DFT results

crystal  system  functional  remark  result
α-cristobalite SiO2(101) with 4.9 single silanols per nm²  reaction O-Mn(C5H5)* + H2S → O-Mn(SH)* + CpH (co-reactant's ligand exchange; following O-H* + MnCp2 → O-Mn(C5H5)* + CpH; the grafted Mn is bonded to one O and one OH of the surface), 1.63 nm² cell  r²SCAN+rVV10  the reference surface isn't in its lowest form; the reference surface relaxed to a lower form  d(H–C) at the TS (bond formed) 1.59 Å; d(Mn–S) at the TS (bond formed) 2.50 Å; TS bond length of the S–H bond that is cleaved 1.54 Å; length of the shortest of 5 scissile Mn–C bonds in the TS geometry 2.29 Å; TS bond length r(Mn–C), longest of 5 bonds broken in the reaction 3.25 Å; lower bound on the size of the imaginary frequency along the reaction coordinate at the TS 419 cm-1
amorphous InGaZnO4 with a surface OH density of 6.9 nm⁻²  reaction O-H* + InEt3 → O-InEt2* + C2H6 (first ligand exchange), 1.16 nm² cell  r²SCAN+rVV10  one patch of a glass that a learned potential made  TS bond length of the new H-C bond 1.40 Å; TS bond length of the new In-O bond 3.07 Å; TS bond length of the scissile O-H bond 1.23 Å; TS bond length of the scissile In-C bond 2.45 Å; lower limit for the imaginary reaction-coordinate frequency of the activated complex 1043 cm-1
m-HfO2(001) surface hydroxylated with 7.6 bridge-bonded OH per nm²  reaction O-H* + MgCp2 → O-Mg(C5H5)* + CpH (first ligand exchange), 1.06 nm² cell  r²SCAN+rVV10  -  d(H–C) at the TS (bond formed) 1.38 Å; d(Mg–O) at the TS (bond formed) 2.03 Å; TS bond length of the O–H bond that is cleaved 1.27 Å; length of the shortest of 5 scissile Mg–C bonds in the TS geometry 2.62 Å; TS bond length r(Mg–C), longest of 5 bonds broken in the reaction 3.97 Å; lower bound on the size of the imaginary frequency along the reaction coordinate at the TS 1045 cm-1
hydroxylated rutile SnO2(110) at terminal and bridging OH coverages of 4.7 and 4.7 per nm²  reaction O-H* + SnMe(NMe2)3 → O-Sn(NMe2)3* + CH4 (first ligand exchange), 1.29 nm² cell  r²SCAN+rVV10  sensitive to the slab's thickness  d(H–C) at the TS (bond formed) 1.46 Å; d(Sn–O) at the TS (bond formed) 2.16 Å; TS bond length of the O–H bond that is cleaved 1.20 Å; TS bond length of the Sn–C bond that is cleaved 2.43 Å; lower bound on the size of the imaginary frequency along the reaction coordinate at the TS 1125 cm-1
hydroxylated β-Ga2O3(010), with 5.8 terminal OH and 5.8 bridging OH per nm²  reaction O-H* + AlMe3 → O-AlMe2* + CH4 (first ligand exchange), 1.37 nm² cell  r²SCAN+rVV10  -  d(H–C) at the TS (bond formed) 1.39 Å; d(Al–O) at the TS (bond formed) 3.21 Å; TS bond length of the O–H bond that is cleaved 1.25 Å; TS bond length of the Al–C bond that is cleaved 2.16 Å; lower bound on the size of the imaginary frequency along the reaction coordinate at the TS 1047 cm-1
α-Al2O3(0001) bearing 5.1 terminal OH and 5.1 bridging OH per nm² (hydroxylated)  reaction O-H* + ZnEt2 → O-ZnEt* + C2H6 (first ligand exchange), 1.37 nm² cell  r²SCAN+rVV10  -  TS bond length of the new H-C bond 1.55 Å; TS bond length of the new Zn-O bond 2.13 Å; TS bond length of the scissile O-H bond 1.24 Å; TS bond length of the scissile Zn-C bond 2.05 Å; lower limit for the imaginary reaction-coordinate frequency of the activated complex 1170 cm-1